Calculations on Sn₅VO₃ in P2₁ with DFT-r2SCAN yield a shear modulus G of 27 GPa and a Young's modulus of 69 GPa.

With DFT-r2SCAN, we obtain for Cu₃GeO₄ in C2/m (remark: the magnetic order is undecided) a total magnetic moment per atom of 0.1 μ_B/atom.

Calculations on PtSi₂S₆ in P3̄1m with r2SCAN+rVV10 yield an enthalpy of formation of -0.6 eV atom⁻¹.

Calculations on CuMgVO₄(OH) in P2₁2₁2₁ with DFT-r2SCAN yield a volume per atom of 10 Å^3/atom.

Calculations on Sc₂B₂N in R3̄m with DFT-PBEsol yield a theoretical density of 4.03 g/cm³, an energy above the convex hull of competing phases of 32 meV per atom and a total density of states (TDOS) at EF of 0.26 per eV per atom.

Calculations on CsSn₂GeSb₃ in Pnma with DFT-HSE06 yield a calculated minimum direct energy gap of 1.08 eV, a theoretical density of 5.22 g/cm³ and an energy above the convex hull of competing phases of 31 meV per atom.

With HSE06, with a shift set by hand, we obtain for SiS₂ in P4₂/nmc (wavelength: 248, thickness: 2000, diameter: 50, bias: 3, gap: HSE06, bands: semilocal, shift: 0.6) (remark: with an input set by hand) a calculated bandgap of the photodiode absorber of 3.32 eV.

Calculations on Zn₂PdO₃ in P4̄m2 with DFT-r2SCAN yield a volume per atom of 12 Å^3/atom.